{"formula": "cubic BAs", "sg": "F-43m", "case": "Ti substitutional on B, neutral charge state, 1 unpaired electron, off-site Ti, resembling a vacancy–interstitial pair, defect concentration 1 × 10²⁰ cm⁻³", "xc": "PBEsol (partly with r2SCAN force constants) + T-matrix and Boltzmann transport", "remark": "the same calculation in r2SCAN missed its lab check; leaves out scattering by the defect's spin or reorientation; rough, as its electronic state depends on the k-points; sensitive to a small gap between the defect's levels", "average rate of phonon scattering by defects at 1.5 THz [ns⁻¹]": 5.3, "average rate of phonon scattering by defects at 2 THz [ns⁻¹]": 69, "average rate of phonon scattering by defects at 3 THz [ns⁻¹]": 150, "average rate of phonon scattering by defects at 4 THz [ns⁻¹]": 130, "average rate of phonon scattering by defects at 6 THz [ns⁻¹]": 150, "average rate of phonon scattering by defects at 8 THz [ns⁻¹]": 98}